Simulation summary

crystal & case & method & remark & result \\
\hline
diamond (C) & nearest-neighbor Sn$_{C}$–O$_{C}$ pair, charge -1, spin 1/2, about C1 symmetry, nucleus: C with 4 C at 1.52 to 1.55 Å, 2.28 Å from the atom with the most spin & HSE06 & - & ¹³C isotropic hyperfine parameter a$_{iso}$ 55.1 MHz; dipolar ¹³C hyperfine coupling constant T (A∥ = a$_{iso}$ + 2T) 5.03 MHz; spin density integrated over the atom's Voronoi cell 0.046 electrons; s-orbital spin population in the atom's PAW sphere 0.008 electrons; PAW-sphere p spin population of the atom 0.023 electrons \\
4H-SiC & nearest-neighbor S$_{C}$–Ga$_{Si}$ pair, 4H polytype, charge 0, spin 1/2, on the hexagonal site of C and the hexagonal site of Si, about C1 symmetry, nucleus: C with 4 Si at 1.88 to 1.89 Å, 3.56 Å from the atom with the most spin & DD-PBE0 on HSE06 geometries & may not be the lowest state of this charge; the cell is far too small for this state; sensitive to the k-mesh & ¹³C isotropic hyperfine parameter a$_{iso}$ 33.5 MHz; dipolar ¹³C hyperfine coupling constant T (A∥ = a$_{iso}$ + 2T) -0.17 MHz; spin density integrated over the atom's Voronoi cell 0.006 electrons \\